{"formula": "Ta₂MoC₃", "sg": "#12", "xc": "PET-OMat-S (machine-learned potential)", "formation energy per atom [eV atom⁻¹]": -0.4}
{"formula": "ZrTiN₂", "sg": "#123", "xc": "DFT (LDA)", "DOS near E_F (about ±0.2 eV) [states/eV per atom]": 0.401, "structural energy difference relative to the P3m1 form [meV per atom]": 37.83}
{"formula": "W3MoGe2Si6", "sg": "C2/m", "case": "-1% biaxial strain in the (100) plane", "xc": "PET-OMat-S (machine-learned potential)", "elastic strain energy [meV per atom]": 3.916, "mean biaxial stress (tension positive) [GPa]": -4.552}
{"formula": "Hg₃Zn₃SeTe₅", "sg": "#156", "xc": "Stillinger-Weber (force field)", "lowest zone-center optical phonon frequency (negative if imaginary) [cm-1]": 21.34}
{"formula": "β-NaFeO2-type LiInS₂", "lab value": "refractive index = 2.1115 (single crystal, at 1600 nm, least principal value, as-grown)", "xc": "DFT (PBEsol)", "lowest zone-center optical phonon frequency (negative if imaginary) [cm-1]": 53.26, "average high-frequency dielectric constant": 5.091, "zero-frequency electronic refractive index (directional average)": 2.256}
{"formula": "PtPb2", "sg": "I4/mmm", "xc": "DFT (PBEsol)", "DOS near E_F (about ±0.2 eV) [states/eV per atom]": 0.602, "⟨v_F⟩ [10⁵ m/s]": 7.540}
{"formula": "TaZn2", "sg": "Fd-3m", "xc": "DFT (PBEsol)", "D(E_F) [states/eV per atom]": 0.363}
{"formula": "Mg₂HfTiO₆", "sg": "#225", "xc": "DFT (PBEsol)", "formation energy per atom [eV atom⁻¹]": -2.6}
{"formula": "Co₃Ag₃Sb₂", "sg": "#99", "xc": "DFT (PBEsol)", "DOS near E_F (about ±0.2 eV) [states/eV per atom]": 0.983, "spin polarisation near the Fermi level [%]": -55.46, "largest local magnetic moment (spin contribution) [Bohr magnetons]": 1.592}
{"formula": "MoS₂", "case": "atomically thin sheet, uniaxial strain of +1.6% in the sheet plane, transverse to the shortest primitive vector, no Poisson relaxation", "xc": "HSE06@PBE", "calculated minimum direct energy gap [eV]": 2.280}
{"formula": "SnSiO₄", "sg": "#65", "xc": "PBE+D3", "volume per atom [Å³ per atom]": 10}
{"formula": "In4Ga2P3As3", "sg": "Cm", "case": "-2.25% uniaxial strain along [001]", "xc": "HSE06@PBE", "calculated band gap [eV]": 1.0}